Relaxed structures from a DFT study of interstitial Mg at the perfect basal screw dislocation in AlN (P63mc)

They can include metastable forms and reference structures, such as a clean host or a free molecule. Learned potentials proposed many of the starting structures, and made any amorphous part.

The defect in the perfect supercell (Al288MgN288, charge -1), relaxed in r2SCAN:
577
Lattice="16.144 -14.9349 0 16.144 14.9349 0 0 0 12.4276" pbc="T T T"
N 17.948 -13.016 0.041
N 23.318 -8.07 0
N 25.11 -5.584 0
N 23.315 -3.093 -0.001
N 28.69 -3.098 0.009
Al 3.582 -2.516 0.023
Al 25.109 -2.505 0.002
N 25.104 -0.606 0.004
N 30.473 -0.605 0.032
Al 23.313 -0.017 0.001
Al 28.687 -0.019 0.014
N 23.314 1.882 0
N 28.689 1.884 -0.001
Al 19.729 2.471 -0.001
Al 25.107 2.472 -0.001
N 14.349 4.369 0
N 19.729 4.37 0.001
Al 17.936 4.959 0.001
N 12.552 6.855 0.001
N 17.936 6.857 0.005
Al 14.346 7.442 0.007
Al 19.729 7.448 0.001
N 14.342 9.335 0.016
N 19.73 9.347 0.006
Al 12.553 9.938 0.005
Al 17.933 9.938 0.01
N 17.93 11.834 0.014
Al 14.345 12.426 0.008
N 3.626 -0.626 0.158
Al 15.222 -9.949 1.55
Al 20.632 -9.946 1.547
N 9.865 -8.076 1.55
N 15.24 -8.059 1.549
N 20.628 -8.058 1.55
Al 11.657 -7.484 1.549
Al 17.036 -7.473 1.546
Al 22.424 -7.472 1.549
N 11.66 -5.585 1.548
N 17.039 -5.577 1.548
Al 9.866 -4.999 1.547
Al 15.244 -4.992 1.548
Al 20.627 -4.988 1.549
N 9.868 -3.098 1.543
N 15.246 -3.093 1.548
Al 11.662 -2.507 1.546
Al 17.039 -2.504 1.549
N 11.667 -0.608 1.546
Al 9.874 -0.022 1.539
Al 15.248 -0.017 1.549
Mg 2.566 0.716 1.485
N 4.439 1.817 1.547
N 9.868 1.879 1.546
Al 6.272 2.461 1.542
Al 11.662 2.47 1.549
N 6.265 4.36 1.547
Al 9.868 4.962 1.549
N 15.216 -13.039 1.556
Al 16.947 -12.379 1.56
N 11.655 -10.563 1.551
N 17.027 -10.52 1.554
N 6.284 -5.586 1.55
N 22.421 -5.577 1.552
Al 26.007 -4.994 1.554
N 4.508 -3.101 1.572
N 20.626 -3.091 1.55
N 26.003 -3.095 1.556
Al 6.325 -2.566 1.551
Al 22.419 -2.503 1.552
Al 27.797 -2.506 1.56
N 6.425 -0.663 1.56
N 17.04 -0.605 1.55
N 22.417 -0.605 1.554
N 27.789 -0.606 1.565
Al 4.71 -0.157 1.59
Al 20.625 -0.016 1.552
Al 26 -0.017 1.557
Al 31.418 -0.018 1.57
N 15.247 1.882 1.55
N 20.625 1.882 1.552
N 26.002 1.883 1.553
Al 17.04 2.471 1.552
Al 22.418 2.472 1.552
Al 27.795 2.472 1.553
N 11.659 4.369 1.552
N 17.04 4.369 1.554
N 22.419 4.371 1.552
Al 15.247 4.958 1.554
Al 20.625 4.961 1.553
Al 26.005 4.96 1.551
N 9.864 6.86 1.551
N 15.247 6.854 1.557
N 20.627 6.861 1.555
Al 17.038 7.449 1.558
Al 22.422 7.448 1.551
Al 11.658 7.45 1.554
N 11.654 9.349 1.558
N 17.038 9.348 1.565
Al 15.247 9.946 1.559
Al 20.632 9.929 1.558
N 15.251 11.848 1.563
Al 17.046 12.476 1.558
N 0.912 -0.581 1.692
N 17.947 -13.109 3.084
Al 14.326 -12.463 3.113
N 14.342 -10.561 3.104
N 19.729 -10.547 3.099
Al 12.547 -9.972 3.106
Al 17.933 -9.944 3.105
N 12.554 -8.073 3.103
N 17.938 -8.057 3.101
N 23.317 -8.074 3.099
Al 8.97 -7.49 3.104
Al 14.345 -7.477 3.105
Al 19.732 -7.467 3.102
N 8.976 -5.592 3.104
N 14.349 -5.58 3.103
N 19.73 -5.574 3.103
N 25.109 -5.584 3.107
Al 7.183 -5.012 3.111
Al 12.555 -4.995 3.102
Al 17.935 -4.987 3.102
Al 23.318 -4.99 3.105
N 7.198 -3.116 3.115
N 12.558 -3.096 3.1
N 17.936 -3.09 3.103
N 23.315 -3.092 3.106
N 28.696 -3.095 3.112
Al 3.587 -2.522 3.113
Al 8.987 -2.515 3.106
Al 14.351 -2.505 3.102
Al 19.729 -2.502 3.104
Al 25.109 -2.505 3.109
N 3.562 -0.581 3.096
N 9.01 -0.614 3.11
N 14.354 -0.606 3.102
N 19.729 -0.604 3.105
N 25.105 -0.605 3.11
N 30.484 -0.603 3.128
Al 7.239 -0.022 3.123
Al 12.563 -0.018 3.1
Al 17.936 -0.017 3.104
Al 23.313 -0.016 3.107
Al 28.69 -0.021 3.114
N 7.174 1.877 3.095
N 12.559 1.881 3.101
N 17.936 1.882 3.105
N 23.313 1.883 3.106
N 28.685 1.882 3.11
Al 8.975 2.473 3.098
Al 14.351 2.471 3.104
Al 19.728 2.471 3.105
Al 25.106 2.472 3.107
N 8.967 4.371 3.101
N 14.35 4.37 3.107
N 19.729 4.37 3.106
N 25.109 4.371 3.105
Al 7.175 4.962 3.098
Al 12.557 4.961 3.104
Al 17.935 4.96 3.107
Al 23.316 4.96 3.105
N 12.555 6.859 3.106
N 17.935 6.859 3.111
N 23.319 6.86 3.105
Al 14.349 7.449 3.107
Al 19.728 7.448 3.108
Al 8.969 7.452 3.104
N 14.346 9.347 3.11
N 19.727 9.35 3.109
Al 12.554 9.94 3.109
Al 17.932 9.944 3.115
N 17.931 11.857 3.138
Al 14.348 12.431 3.115
Al 3.612 2.517 3.152
Al 1.67 -0.189 3.356
N 17.041 -10.57 4.64
N 6.288 -0.608 4.64
N 15.244 -13.059 4.657
Al 17.036 -12.469 4.651
N 11.653 -10.564 4.658
Al 15.241 -9.972 4.655
Al 20.635 -9.956 4.66
N 9.865 -8.077 4.658
N 15.247 -8.072 4.655
N 20.629 -8.064 4.652
Al 11.657 -7.485 4.657
Al 17.036 -7.47 4.655
Al 22.425 -7.478 4.654
N 6.278 -5.593 4.66
N 11.663 -5.587 4.657
N 17.038 -5.575 4.655
N 22.42 -5.58 4.657
Al 9.87 -5.001 4.658
Al 15.244 -4.989 4.656
Al 20.628 -4.987 4.657
Al 26.008 -4.994 4.66
N 4.49 -3.098 4.657
N 9.878 -3.102 4.658
N 15.246 -3.092 4.656
N 20.625 -3.09 4.657
N 26.005 -3.095 4.662
Al 6.287 -2.517 4.657
Al 11.668 -2.508 4.657
Al 17.04 -2.503 4.657
Al 22.419 -2.503 4.659
Al 27.8 -2.507 4.667
N 11.678 -0.609 4.657
N 17.041 -0.605 4.658
N 22.416 -0.604 4.66
N 27.793 -0.607 4.669
Al 4.494 -0.008 4.651
Al 9.894 -0.017 4.659
Al 15.248 -0.018 4.657
Al 20.624 -0.016 4.659
Al 26.001 -0.018 4.663
Al 31.336 -0.027 4.707
N 4.5 1.893 4.661
N 9.872 1.883 4.651
N 15.247 1.881 4.657
N 20.624 1.883 4.659
N 26 1.882 4.661
Al 6.295 2.478 4.657
Al 11.665 2.473 4.655
Al 17.039 2.47 4.658
Al 22.418 2.471 4.659
Al 27.791 2.471 4.663
N 6.279 4.376 4.652
N 11.66 4.371 4.657
N 17.038 4.369 4.659
N 22.419 4.369 4.659
Al 9.868 4.962 4.654
Al 15.246 4.961 4.66
Al 20.626 4.956 4.659
Al 26.004 4.96 4.659
N 9.865 6.861 4.656
N 15.245 6.861 4.662
N 20.627 6.854 4.657
Al 22.42 7.443 4.66
Al 11.659 7.45 4.66
Al 17.038 7.45 4.664
N 11.657 9.349 4.663
N 17.036 9.354 4.67
Al 15.233 9.926 4.669
Al 20.628 9.932 4.663
N 15.222 11.821 4.678
Al 17.013 12.363 4.724
N 0.814 -0.673 4.836
N 17.941 -13.051 6.188
Al 14.338 -12.464 6.215
N 14.343 -10.563 6.205
N 19.729 -10.553 6.201
Al 12.55 -9.973 6.21
Al 17.935 -9.96 6.197
N 12.554 -8.074 6.21
N 17.938 -8.063 6.2
N 23.32 -8.07 6.206
Al 8.967 -7.488 6.212
Al 14.346 -7.481 6.208
Al 19.731 -7.473 6.206
N 8.972 -5.59 6.21
N 14.349 -5.582 6.208
N 19.73 -5.576 6.208
N 25.11 -5.584 6.213
Al 7.178 -5.002 6.212
Al 12.555 -4.995 6.211
Al 17.936 -4.99 6.21
Al 23.318 -4.992 6.211
N 7.187 -3.104 6.205
N 12.559 -3.096 6.212
N 17.936 -3.092 6.21
N 23.314 -3.093 6.212
N 28.689 -3.099 6.223
Al 3.592 -2.519 6.217
Al 8.977 -2.511 6.208
Al 14.351 -2.506 6.212
Al 19.729 -2.504 6.211
Al 25.107 -2.506 6.215
N 3.589 -0.612 6.165
N 8.99 -0.61 6.199
N 14.354 -0.607 6.212
N 19.729 -0.605 6.212
N 25.101 -0.606 6.214
Al 7.203 -0.017 6.195
Al 12.563 -0.018 6.213
Al 17.936 -0.017 6.211
Al 23.311 -0.017 6.213
Al 28.681 -0.019 6.231
N 7.189 1.885 6.199
N 12.559 1.881 6.209
N 17.935 1.882 6.212
N 23.312 1.882 6.213
N 28.689 1.883 6.214
Al 3.588 2.481 6.214
Al 8.98 2.474 6.206
Al 14.352 2.47 6.21
Al 19.729 2.47 6.213
Al 25.105 2.471 6.214
N 8.973 4.374 6.207
N 14.35 4.369 6.211
N 19.729 4.369 6.213
N 25.109 4.37 6.213
Al 7.181 4.967 6.207
Al 12.557 4.96 6.211
Al 17.935 4.956 6.213
Al 23.316 4.957 6.213
N 12.554 6.858 6.213
N 17.934 6.853 6.215
N 23.319 6.854 6.211
Al 14.348 7.446 6.218
Al 19.729 7.436 6.212
Al 8.97 7.453 6.21
N 14.344 9.343 6.225
N 19.73 9.329 6.208
Al 12.552 9.937 6.22
Al 17.94 9.922 6.234
Al 14.338 12.425 6.238
N 30.465 -0.61 6.253
Al 1.799 -0.019 6.299
N 17.945 11.816 6.251
Al 17.02 -12.432 7.726
N 17.026 -10.531 7.735
N 4.508 -3.149 7.736
N 6.32 -0.611 7.726
Al 4.535 -0.028 7.692
N 4.499 1.884 7.742
N 15.237 -13.049 7.759
N 11.655 -10.562 7.765
Al 15.235 -9.963 7.757
Al 20.634 -9.959 7.753
N 9.863 -8.075 7.766
N 15.24 -8.065 7.761
N 20.63 -8.062 7.755
Al 11.656 -7.485 7.764
Al 17.037 -7.484 7.759
Al 22.424 -7.477 7.76
N 6.289 -5.602 7.764
N 11.658 -5.586 7.764
N 17.04 -5.583 7.761
N 22.421 -5.579 7.764
Al 9.864 -4.997 7.765
Al 15.246 -4.995 7.763
Al 20.627 -4.991 7.763
Al 26.006 -4.995 7.767
N 9.866 -3.097 7.765
N 15.248 -3.096 7.763
N 20.625 -3.093 7.764
N 25.998 -3.097 7.768
Al 6.281 -2.512 7.755
Al 11.659 -2.507 7.764
Al 17.04 -2.505 7.764
Al 22.419 -2.505 7.766
Al 27.791 -2.508 7.774
N 0.915 -0.592 7.824
N 11.661 -0.607 7.764
N 17.041 -0.606 7.765
N 22.417 -0.606 7.767
N 27.774 -0.608 7.772
Al 9.865 -0.02 7.764
Al 15.249 -0.017 7.765
Al 20.624 -0.017 7.766
Al 25.992 -0.017 7.769
Al 31.403 -0.022 7.802
N 9.873 1.881 7.758
N 15.247 1.882 7.765
N 20.624 1.882 7.766
N 26.001 1.883 7.768
Al 6.288 2.476 7.755
Al 11.664 2.47 7.762
Al 17.04 2.47 7.766
Al 22.418 2.47 7.767
Al 27.795 2.474 7.768
N 6.283 4.379 7.756
N 11.661 4.369 7.763
N 17.04 4.367 7.768
N 22.42 4.368 7.766
Al 9.87 4.963 7.762
Al 15.245 4.954 7.767
Al 20.626 4.955 7.767
Al 26.005 4.96 7.766
N 15.243 6.849 7.768
N 9.864 6.861 7.763
N 20.628 6.853 7.767
Al 11.658 7.448 7.767
Al 17.036 7.436 7.771
Al 22.424 7.44 7.766
N 11.653 9.346 7.77
N 17.034 9.328 7.775
Al 15.247 9.936 7.777
Al 20.636 9.908 7.758
N 15.249 11.839 7.783
Al 17.05 12.445 7.808
N 3.684 -0.711 9.134
N 17.928 -12.958 9.243
Al 14.349 -12.466 9.317
N 14.348 -10.562 9.316
N 19.738 -10.533 9.301
Al 12.553 -9.975 9.318
Al 17.935 -9.977 9.3
N 12.554 -8.074 9.317
N 17.935 -8.071 9.312
N 23.321 -8.065 9.312
Al 8.965 -7.485 9.318
Al 14.346 -7.481 9.316
Al 19.729 -7.481 9.311
N 8.966 -5.586 9.318
N 14.349 -5.582 9.316
N 19.73 -5.581 9.315
N 25.111 -5.583 9.321
Al 7.17 -4.993 9.319
Al 12.555 -4.995 9.316
Al 17.936 -4.993 9.315
Al 23.318 -4.993 9.319
N 7.166 -3.092 9.319
N 12.558 -3.096 9.315
N 17.936 -3.094 9.317
N 23.314 -3.094 9.32
N 28.684 -3.102 9.323
Al 3.603 -2.548 9.283
Al 8.96 -2.505 9.316
Al 14.35 -2.506 9.316
Al 19.729 -2.505 9.318
Al 25.107 -2.506 9.323
N 8.961 -0.605 9.316
N 14.352 -0.607 9.316
N 19.729 -0.606 9.319
N 25.102 -0.606 9.325
N 30.44 -0.61 9.317
Al 7.151 -0.02 9.317
Al 12.559 -0.018 9.315
Al 17.936 -0.017 9.319
Al 23.311 -0.017 9.322
Al 28.671 -0.016 9.32
N 7.19 1.886 9.301
N 12.557 1.881 9.316
N 17.936 1.881 9.32
N 23.313 1.882 9.32
N 28.692 1.887 9.321
Al 3.587 2.499 9.289
Al 8.977 2.471 9.309
Al 14.35 2.47 9.319
Al 19.729 2.47 9.32
Al 25.106 2.471 9.321
N 8.975 4.373 9.313
N 14.349 4.368 9.321
N 19.73 4.368 9.321
N 25.109 4.37 9.32
Al 7.185 4.971 9.309
Al 12.555 4.957 9.319
Al 17.936 4.956 9.322
Al 23.316 4.957 9.32
N 12.551 6.854 9.321
N 17.936 6.852 9.325
N 23.318 6.853 9.321
Al 14.345 7.439 9.32
Al 19.731 7.44 9.322
Al 8.971 7.453 9.318
N 14.34 9.332 9.319
N 19.736 9.333 9.32
Al 12.551 9.935 9.323
Al 17.938 9.916 9.324
N 17.945 11.797 9.33
Al 14.336 12.424 9.333
Al 1.92 0.022 9.377
Al 17.054 -12.456 10.834
Al 20.645 -9.956 10.849
Al 4.288 0.039 10.792
N 4.531 1.966 10.831
Al 6.31 2.488 10.85
N 16.843 14.184 10.776
N 15.253 -13.056 10.874
N 11.655 -10.563 10.872
N 17.042 -10.555 10.87
Al 15.244 -9.971 10.868
N 9.863 -8.075 10.871
N 15.245 -8.071 10.869
N 20.631 -8.06 10.866
Al 11.656 -7.485 10.87
Al 17.038 -7.479 10.864
Al 22.426 -7.479 10.869
N 6.274 -5.593 10.869
N 11.659 -5.586 10.869
N 17.039 -5.581 10.868
N 22.422 -5.581 10.872
Al 9.865 -4.997 10.868
Al 15.246 -4.992 10.868
Al 20.628 -4.993 10.869
Al 26.009 -4.995 10.875
N 4.469 -3.1 10.883
N 9.868 -3.098 10.864
N 15.247 -3.094 10.869
N 20.626 -3.094 10.871
N 26.003 -3.096 10.877
Al 6.249 -2.477 10.865
Al 11.66 -2.507 10.867
Al 17.04 -2.505 10.87
Al 22.419 -2.505 10.873
Al 27.798 -2.508 10.88
N 6.216 -0.579 10.863
N 11.664 -0.607 10.866
N 17.04 -0.606 10.871
N 22.416 -0.606 10.875
N 27.79 -0.607 10.884
Al 9.871 -0.017 10.858
Al 15.248 -0.018 10.87
Al 20.625 -0.017 10.873
Al 26 -0.018 10.878
Al 31.323 -0.035 10.875
N 9.867 1.884 10.867
N 15.246 1.881 10.872
N 20.624 1.882 10.873
N 26.002 1.882 10.874
Al 11.661 2.471 10.87
Al 17.039 2.47 10.873
Al 22.418 2.47 10.874
Al 27.794 2.472 10.873
N 6.298 4.394 10.865
N 11.659 4.369 10.873
N 17.039 4.369 10.876
N 22.419 4.369 10.874
Al 9.866 4.96 10.87
Al 15.245 4.958 10.874
Al 20.626 4.957 10.875
Al 26.005 4.96 10.872
N 9.863 6.86 10.873
N 15.243 6.856 10.877
N 20.626 6.854 10.877
Al 11.658 7.448 10.875
Al 17.038 7.443 10.879
Al 22.418 7.445 10.871
N 11.656 9.346 10.879
N 17.035 9.339 10.884
Al 15.228 9.907 10.88
Al 20.624 9.938 10.876
N 15.2 11.783 10.883
Al 16.995 12.357 10.868
Al 2 0.047 11.742
Al 3.633 2.548 12.341
Al 14.336 -12.463 12.417
N 14.346 -10.559 12.423
N 19.739 -10.523 12.418
Al 12.55 -9.973 12.423
Al 17.934 -9.953 12.415
N 12.554 -8.073 12.423
N 17.936 -8.06 12.421
Al 8.967 -7.487 12.424
Al 14.345 -7.478 12.419
Al 19.732 -7.474 12.418
N 8.97 -5.589 12.422
N 14.348 -5.58 12.422
N 19.73 -5.578 12.424
Al 7.176 -5.003 12.413
Al 12.554 -4.994 12.422
Al 17.936 -4.991 12.421
Al 23.319 -4.991 12.425
N 7.18 -3.105 12.404
N 12.557 -3.095 12.42
N 17.936 -3.092 12.423
Al 8.972 -2.509 12.413
Al 14.35 -2.506 12.422
Al 19.729 -2.504 12.424
N 8.981 -0.608 12.408
N 14.352 -0.606 12.423
N 19.729 -0.605 12.426
Al 7.187 -0.022 12.374
Al 12.559 -0.018 12.42
Al 17.936 -0.017 12.425
N 7.173 1.881 12.423
N 12.557 1.881 12.423
N 17.936 1.882 12.426
Al 8.971 2.47 12.423
Al 14.35 2.47 12.425
N 8.969 4.371 12.426
N 25.109 4.371 12.426
Al 7.179 4.966 12.423
Al 12.555 4.958 12.426
Al 23.316 4.96 12.426
N 23.317 6.859 12.426
Al 8.969 7.452 12.426
